Computed values

formula; space group; functional; remark; result; expt.
TlCa6Cl13; No. 148; r²SCAN; -; "density 2.40 g/cm³; ΔE vs. competing phases 78 meV atom⁻¹; cohesive energy per atom 4.09 eV/atom"; -
cadmium antimonide; No. 61; r²SCAN+rVV10, averaged at 300 K; -; avg. mh* 0.23 m₀; hole mass 0.1 m_e (300 K)
Li3AsSe4; No. 121; r²SCAN; without LO-TO splitting; highest optical phonon frequency at Γ 375 cm-1; -
LiSr(CO3)F; No. 174; r²SCAN+rVV10; -; enthalpy of formation -2.7 eV/atom; -
RaGeO3; C2/c; r²SCAN+rVV10; -; magnetic moment 0.0 μB/atom; -
ScZrCN; No. 123; r²SCAN; -; line resistivity at 8 nm linewidth and 300 K (square cross-section, r2SCAN) 44.1 μΩ-cm; -
ZrBr2Cl2; No. 65; HSE06+D3; -; enthalpy of formation -1.7 eV/atom; -
MgIr2Pt; Imm2; r²SCAN; -; magnetic moment 0.0 μB/atom; -
TiRuGe; No. 46; r²SCAN, from the optical spectrum; -; free-carrier plasma energy 1.71 eV; -
YbCu2; No. 74; r²SCAN; -; magnetic moment 0.0 μB/atom; -
SrSn3Sb4; No. 221; PBE; -; "density 6.07 g/cm³; ΔE vs. competing phases 194 meV atom⁻¹; cohesive energy per atom 2.83 eV/atom; DOS at EF 0.78 per eV per atom"; -
KPtSi; No. 62; r²SCAN+rVV10; -; magnetic moment 0.0 μB/atom; -